uncovered (110) face of tungsten, surface W atom (bonded to H and 10 W, and to Cl of the adsorbate; level with the adsorbate-free surface's top heavy atom) beside reacted HfCp2Cl2 (split into C10H9ClHf (on W), H (on W) and Cl (on W)), surface coverage 0.88 nm⁻²; r²SCAN ΔSCF on r²SCAN+rVV10 geometries (remark: its lab check passed, but had no case like this; other products may be lower); core-level W 4f7/2 binding energy (from the Fermi level, calibrated to one measured line): 31.35 eV; core-level W 4f7/2 binding-energy shift (relative to the substrate's own line): -0.04 eV; initial-state part of the W 4f7/2 shift (relative to the substrate's own line): 0.09 eV; final-state (screening) part of the W 4f7/2 shift (relative to the substrate's own line): -0.13 eV